Calculated properties

Formula; Space group; Case; Theory; Hole mass (harmonic mean over directions) [m_e]; Energy relative to the unstrained cell [meV/atom]; Mean in-plane stress, positive in tension [GPa]
WMoS2Se2; P3m1; +1% biaxial strain in the (0001) plane, other dimensions held; GFN1-xTB (tight binding); 0.641; 2.226; 1.916